Calculated properties

Mn2N (space group Pnnm) was studied in HSE06 hybrid DFT, where its largest local spin magnetic moment μ_spin equals 2.941 μ_B. In the lab, Mn2N (orthorhombic, Pbcn) shows an ordered moment of 1.6 μB (for Mn, 120 K).